DFT results

Co + Ta system (two neutral atoms in free space), lowest electronic state found, unrestricted calculation by scalar-relativistic LDA (remark: unlike r2SCAN's) → number of excess majority-spin electrons at a distance of 0.7 Å 2, number of excess majority-spin electrons at a distance of 1.2 Å 2
C atom adsorbed on Ru(0001) at an I precoverage of 5.9 nm⁻², A = 1.02 nm² by r²SCAN+rVV10//rev-vdW-DF2 (remark: the same calculation in rev-vdW-DF2 missed its lab check on clean surfaces) → energy of formation from CH₄(g) and H₂(g) 1.86 eV, ΔE_ads relative to the clean surface (positive = weaker adsorption) 0.73 eV
otherwise H-covered Si(001) with a (2×1) reconstruction, reaction Ge2H6(g) → GeH3* + GeH3* (dissociative adsorption) at the two atoms of one dimer (bare Ge and bare Ge), surface supercell of 2.36 nm² by r²SCAN+rVV10 (remark: this method missed its lab check on barriers) → activation barrier from the adsorbed state 0.55 eV, transition-state energy relative to the separated reactants 0.05 eV, reverse barrier height E_b,rev 2.29 eV, energetic span of the reaction path (largest rise from any state to a later one) 0.55 eV
titanium monosilicide in Pnma, Ti lattice sites left vacant at random, 3.1 defects per 100 lattice sites, i.e. 6% of the Ti sublattice, static lattice, directionally averaged by LDA + Kubo-Greenwood on PBEsol geometries (remark: not checked against measurements; may be somewhat high, as the method gives the perfect crystal a resistivity too; the host has few or slow carriers, so it may be off severalfold) → electrical resistivity in the T → 0 limit 149 μΩ-cm, concentration-normalised residual resistivity of the defects 48 μΩ cm per % of sites
Pd₅Pb₃ in C2/c, crystal structure from r²SCAN, lattice constants ordered c < b < a by r²SCAN + SOC + Boltzmann transport with a constant mean free path (remark: the same calculation in r2SCAN missed its lab check) → 295 K ordinary Hall coeff. (low field, avg. over directions, − for electrons, + for holes) 1.82 ×10⁻¹⁰ m³/C
non-crystalline In–Ga–Zn oxide with [In]:[Ga]:[Zn] = 1:1:4, O atom (bonded to 2 Ga and 1 Zn; 1.82 Å from the defect) at interstitial H (charge -1; as a hydroxyl; nearest metals Ga at 2.4 Å, Zn at 2.5 Å, Zn at 2.6 Å, Ga at 2.8 Å and Ga at 3.0 Å) by HSE06 on r²SCAN geometries (remark: such values missed their lab check; a learned potential made the glass; it may ionize in a larger cell; metals trap two of the electrons, and in HSE06 such forms are almost never as stable as charge +1) → ¹⁷O C_Q 4.77 MHz
gaseous SnMe3(OCH2CF3), name: trimethyl(2,2,2-trifluoroethoxo)tin by PBE0-D3(BJ)//ωB97X-D3(BJ) (remark: not checked against measurements; the ion is at best metastable; a dipole-bound anion wouldn't show in this basis) → EA_adiab 0.04 eV
dipalladium silicide in P6̄2m, (101̄1) surface plane, outer planes as cut: PdSi/Si/Pd/Pd at depths of 0.0/0.5/0.7/1.2 Å by optB88-vdW//rev-vdW-DF2 (remark: not checked against measurements) → work function Φ 4.9 eV; vs experiment: Pd2Si (P-62m): work function 5.1 eV
amorphous SiO₂ network averaging 1/6 OH group per Si atom (model stoichiometry Si₃₆O₇₅H₆), one CH4 molecule, at the top of the barrier in one periodic cell's bottleneck, closest contact 2.27 Å between H of the gas and O of the glass, opening centred 0.54 Å from the nearest atom of the undisturbed structure by r²SCAN+rVV10 (remark: the glass is a bond-switching model) → 13th largest harmonic wavenumber of the guest species with the host immobilized 200 1/cm, 14th largest harmonic wavenumber of the guest species with the host immobilized 140 1/cm
clean c-TaN(100) with a distorted structure, surface Ta atom (bonded to 5 N, and to Si of the adsorbate; 0.6 Å below the adsorbate-free surface's top heavy atom) beside reacted SiMe3(NHSiMe3) (split into C3H10NSi (on Ta) and C3H9Si (on Ta)), θ = 0.65 nm⁻² by RPBE ΔSCF on r²SCAN+rVV10 geometries (remark: its lab check passed, but had no case like this; the thin slab distorts; the surface is metastable, as it has a lower form; the slab is probably too thin, so it may be 0.4 eV off; other products may be lower) → XPS chemical shift of Ta 4f7/2 from the substrate component -0.40 eV
gas-phase reaction SiH2Br2 + NH3 → SiHBr2(NH2) + H2 by PBE0-D3(BJ) → ΔH(298 K) of reaction -51.9 kJ/mol, ΔS(298 K, 1 bar) for the reaction -15 J/(mol K)
aqueous [MoF(OH)(H2O)4]⁺, octahedral, quartet by B3LYP-D4/C-PCM with no outer waters → max. harmonic vib. freq. 3809 1/cm
diamond cubic Si in Fd-3m, interstitial Fe next to interstitial H, net spin 2 μB at charge +1 and 3 μB at charge 0, in a metastable form at charge +1 by HISS (remark: such values missed their lab check) → vertical transition energy for radiative electron capture, initial charge state +1 0.92 eV, vertical absorption energy for exciting an electron from the defect at charge 0 to the conduction band 1.16 eV, vertical luminescence energy for valence-band hole capture, initial defect charge 0 0.27 eV, optical ionization energy (vertical) for hole detrapping from charge +1 0.50 eV
NH* + O* -> OH* + N* step on the Mo(110) slab by r²SCAN+rVV10//rev-vdW-DF2 (remark: not checked against measurements) → ΔE_r (each adsorbed species calculated separately) 0.92 eV
alpha-Ga2O3 in R-3c, Y on Ga's site, neutral, 1e20 defects/cm³, averaged over directions by HSE06 (partly with r²SCAN force constants) + T-matrix and Boltzmann transport (remark: the same calculation in r2SCAN missed its lab check) → lattice thermal conductivity κ_L at 200 K 21.0 W/m·K, lattice thermal conductivity κ_L at 400 K 9.77 W/m·K, lattice thermal conductivity κ_L at 600 K 6.57 W/m·K
gaseous AlCl2(OtBu), name: (tert-butoxo)dichloroaluminium by ωB97X-D3(BJ) → net atomic charge of aluminum in the Hirshfeld scheme 0.59 e, q_Hirshfeld per Cl atom -0.20 e, Hirshfeld (stockholder) charge of the t-butoxy moiety -0.19 e